DFT results

Crystal & Space group & Case & Method & Remark & Fermi surface area summed over both spins [Å⁻²] & Mean Fermi velocity [×10⁵ m/s] & Density of states at the Fermi level [states/(eV atom)] \\
\hline
BePd$_{3}$ & Cmcm & - & r2SCAN+SOC & not checked against measurements & 25.3 & 6.89 & 0.309 \\
HfAu3 & Pmmn & with the a axis shorter than b & r2SCAN+SOC & not checked against measurements & 20.4 & 6.38 & 0.379 \\